DFT results

Task: estimate the PBEsol on HSE06 geometries result for substitutional Lu on the Hf site paired with substitutional Lu on the Hf site in baddeleyite-type HfO2 (charge -1, spin 1/2, about C1 symmetry, nucleus: Lu with 7 O at 2.16 to 2.29 Å, part of the defect, 2.23 Å from the atom with the most spin) (remark: this charge is never the stable one; the isotropic part lacks core polarization).
Answer: isotropic hyperfine constant a_iso of lutetium-175 -22.0 MHz and anisotropic ¹⁷⁵Lu hyperfine constant b (A∥ = a + 2b) 2.36 MHz